According to r2SCAN, interstitial F atom in the vicinity of the a-HfO2/a-InGa3Zn2O8 interface (5.4 Å deep in the amorphous InGa3Zn2O8 measured from interface #1, number of bonds: 1 to Ga for charge +1 e, 2 to Zn for charge -1 e) (remark: one site in one model; a metastable level in HSE06; the glass itself may hold the carrier; includes a wider rearrangement of the stack; involves a charge at which the stack's own anions bond to each other; the defect moves or rebonds away from this site; the same calculation in HSE06 missed its lab check) has a (+1/0) charge transition level above the VBM of amorphous InGa3Zn2O8 of 1.42 eV. At the HSE06 level, Ga on Al's site near the interface of amorphous Al2O3 on amorphous InGa3Zn2O8 (5.1 Å into the amorphous Al2O3 from interface 1, at a site bonded to 6 O) (remark: one site in one model; this method missed its lab check) shows a (+1/0) charge transition level above the VBM of amorphous InGa3Zn2O8 of 1.00 eV, a CTL (+1/0) depth below the a-InGa3Zn2O8 CBM of 1.86 eV, a (+1/0) charge transition level above the VBM of amorphous Al2O3 of 0.65 eV and a CTL (+1/0) depth below the a-Al2O3 CBM of 4.79 eV.